r2SCAN meta-GGA run on Ag2PbBr4 (space group C2/m, monoclinic) finished: calculated largest gap near EF = 2.770 eV, calculated gap between the highest occupied and lowest unoccupied levels = 2.770 eV
r²SCAN0 run on Al6As5Sb (space group Pm, monoclinic) finished: calculated largest gap near EF = 2.446 eV, calculated gap between the highest occupied and lowest unoccupied levels = 2.446 eV